Simulation summary

r2SCAN predicts that the FeB-type manganese monoboride(001) surface (8.2 Å thick layer) has a total magnetic moment per atom of 1.22 μB/atom.